Simulation summary

| crystal | symmetry | case | method | net magnetic moment [μB/atom] |
|---|---|---|---|---|
| NiSrF4 | - | (010)-oriented film, about 7 Å thick, orientation given in the ordered crystal's axes, with chlorine in place of the outermost fluorine | HSE12s | 0.3 |
| Co2Sc (10-10) | P63/mmc, No. 194 | 12.4 Å slab | r2SCAN+rVV10 | 0.9 |
| Ru2HoSi2 (100) | I4/mmm, No. 139 | 4.1 Å slab | PBEsol | 0.7 |
| InIr2U2 | P4/mbm, No. 127 | - | rVV10 | 0.6 |
| MnCo4AgTe5Se3 | Cm, No. 8 | - | sX-LDA | 0.3 |
| Cu2Ag3Co (110) | C2/m, No. 12 | 10.3 Å slab | HSE06 | 0.3 |
| InPd2Tm2 (100) | P4/mbm, No. 127 | 3.8 Å slab | PBEsol | 0.5 |
| VZrHfSe6 | R3, No. 146 | - | HSE12s | 0.2 |